Calculated properties

r²SCAN predicts that a free-standing 2D crystal of copper(II) tetracyanidoborate (CuB2C8N8) has a largest on-site spin moment of 0.755 Bohr magnetons.
WC predicts that VInCsCl6 (space group P312) (remark: not the ground state) has a largest on-site spin moment of 2.533 Bohr magnetons.
r²SCAN predicts that a neutral nitrogen vacancy defect (site 2 of 2) in CrCa3N3 (space group Cmcm) (periodic cell with 28 atoms) (remark: doubtful: differences from other cells or methods may come from unequal k-meshes, smearings or other settings) has a largest on-site spin moment of 1.889 Bohr magnetons.
HSE06 gives GaFe7N2 (space group Fm-3m) a largest on-site spin moment of 3.214 Bohr magnetons.
rVV10 gives ReLi2I6 (space group P-31m) (remark: not the ground state) a largest on-site spin moment of 2.174 Bohr magnetons.
r2SCAN+D3(BJ)-ATM predicts that copper(II) tantalate (CuTa2O6) (space group P-1) (remark: not the ground state) has a largest on-site spin moment of 0.704 Bohr magnetons.
HSE06 gives the (001) surface of wolframite-type FeMoO4 (space group P2/c) (7.3 Å film) a largest on-site spin moment of 4.042 Bohr magnetons.
GGA-PBEsol gives the (001) surface of SrReF6 (space group Fm-3m) (13.0 Å film) a largest on-site spin moment of 1.698 Bohr magnetons.
r²SCAN gives silicon-site rhenium in 2H-carborundum (substitution level 1/36) (remark: doubtful) a largest on-site spin moment of 0.523 Bohr magnetons.
r2SCAN+rVV10 predicts that a sheet of CrSeBr (space group P3m1) (1 layer) has a largest on-site spin moment of 3.079 Bohr magnetons and an orbital magnetic moment μL of the most magnetic species of 0.005 Bohr magnetons.
PBEsol+U+SOC predicts that CuP2O4H4 (space group P2_1/c) has a largest on-site spin moment of 0.711 Bohr magnetons and a maximum absolute site-resolved orbital moment m_orb of 0.119 Bohr magnetons.
r2SCAN+rVV10 predicts that copper(II) metasilicate (CuSiO3) (space group Pmma) (remark: not the ground state) has a largest on-site spin moment of 0.696 Bohr magnetons.
PBEsol+SOC predicts that a (001)-oriented film of NdTeCl (~8 Å thick) has a largest on-site spin moment of 2.994 Bohr magnetons and a maximum absolute site-resolved orbital moment m_orb of 1.938 Bohr magnetons.
r²SCAN gives oxygen-site chlorine (next to 1 Co, 1 Cu and 2 Ni) in NiCoCuO4 (space group Imma) (substitution level 1/16) (remark: doubtful: the cells may be in different spin or electronic states, so their differences needn't come from the stated change) a largest on-site spin moment of 1.196 Bohr magnetons.
r²SCAN gives a neutral Ti vacancy in zinc-blende TiC (space group F-43m) (54-atom cell) a largest on-site spin moment of 0.203 Bohr magnetons.
r2SCAN-L gives VKS2O8 (space group C2/m) a largest on-site spin moment of 1.832 Bohr magnetons.
GGA-PBEsol gives KH3Cu2Se2O10 (space group C2/m) a largest on-site spin moment of 0.643 Bohr magnetons.
M06-SX predicts that MoMgF6 (space group R-3) has a largest on-site spin moment of 1.754 Bohr magnetons.
SOGGA predicts that a (010) slab of VTiO4 (space group Imm2) (5.6 Å thick film) has a largest on-site spin moment of 0.843 Bohr magnetons.
LAK gives a neutral arsenic vacancy defect (8-fold site) in Mg4CsAs3 (space group P4/mmm) (periodic cell with 32 atoms) a largest on-site spin moment of 0.017 Bohr magnetons.
TM gives sulfur-site antimony in Ba3SSe2 (space group C2/c) (substitution level 1/6) (remark: doubtful: differences from other cells or methods may come from unequal k-meshes, smearings or other settings) a largest on-site spin moment of 0.283 Bohr magnetons.
r2SCAN+rVV10 predicts that MnSrCs2Br6 (space group P-3m1) has a largest on-site spin moment of 4.619 Bohr magnetons.
GGA-PBEsol gives a neutral Cl vacancy in Cs2HfF4Cl2 (space group C2/m) (36-atom cell) (remark: doubtful: differences from other cells or methods may come from unequal k-meshes, smearings or other settings) a largest on-site spin moment of 0.117 Bohr magnetons.
HSE06 predicts that CuAcTeO6 (space group P312) has a largest on-site spin moment of 1.101 Bohr magnetons.